Computed values

Q: What does SCAN give for Ni<sub>4</sub>SiGe<sub>3</sub> (Pmn2<sub>1</sub>, no. 31) (remark: doubtful: it includes the strain energy of another functional's geometry)?
A: The enthalpy of formation is -0.39 eV/atom.

Q: What does GGA-PBEsol give for a sheet of Bi4Sb2Te9?
A: The enthalpy of formation is -0.15 eV/atom.

Task: estimate the PET-OMAD-S (machine-learned potential) result for Sn2CdIn (Fm-3m).
Answer: enthalpy of formation 0.05 eV/atom

Task: estimate the LAK result for GeBi<sub>2</sub>Sb<sub>2</sub>Te<sub>7</sub> (P3m1, no. 156) (remark: doubtful: it includes the strain energy of another functional's geometry).
Answer: enthalpy of formation -0.04 eV/atom

Task: estimate the GGA-PBEsol result for RhPtCu<sub>2</sub> (P4/mmm, no. 123).
Answer: enthalpy of formation 0.05 eV/atom

Task: estimate the PBE+D3 result for AuInSeTe (P3m1, no. 156).
Answer: enthalpy of formation -0.07 eV/atom

Task: estimate the MACE-MPA-0 (machine-learned potential) result for In<sub>3</sub>Ga<sub>2</sub>AlP<sub>6</sub> (Cm, no. 8).
Answer: enthalpy of formation -0.34 eV/atom

Task: estimate the WC result for SrPbSn<sub>2</sub>O<sub>6</sub> (Amm2, no. 38) (remark: doubtful: it includes the strain energy of another functional's geometry).
Answer: enthalpy of formation -1.84 eV/atom

Q: What does r²SCAN+rVV10 give for MoB<sub>4</sub> (molybdenum tetraboride) (Immm, no. 71) (remark: doubtful: it includes the strain energy of another functional's geometry)?
A: The enthalpy of formation is -0.18 eV/atom.

Task: estimate the PET-OMAD-S (machine-learned potential) result for Cd<sub>3</sub>B<sub>2</sub>Ge<sub>3</sub>C<sub>2</sub> (P-6m2, no. 187).
Answer: enthalpy of formation 0.89 eV/atom

Q: What does DFT-LDA give for PtNi<sub>2</sub> (P2<sub>1</sub>/m, no. 11) (FM state)?
A: The enthalpy of formation is -0.02 eV/atom.

Task: estimate the PET-OMat-S (machine-learned potential) result for BaPbTi<sub>2</sub>S<sub>6</sub> (P4/mmm, no. 123).
Answer: enthalpy of formation -1.19 eV/atom

Q: What does GGA-PBE give for TlInAsBr (Fmmm, no. 69)?
A: The enthalpy of formation is -0.35 eV/atom.

Q: What does GGA-PBE give for MoP (molybdenum phosphide) (P-6m2, no. 187)?
A: The enthalpy of formation is -0.68 eV/atom.

Q: What does GGA-PBE give for Ag<sub>2</sub>TaNbO<sub>6</sub> (R-3, no. 148) (remark: doubtful: it includes the strain energy of another functional's geometry)?
A: The enthalpy of formation is -1.89 eV/atom.

Q: What does optB88-vdW give for LiLa2TaO6 (P21/c) (remark: doubtful: it includes the strain energy of another functional's geometry)?
A: The enthalpy of formation is -3.57 eV/atom.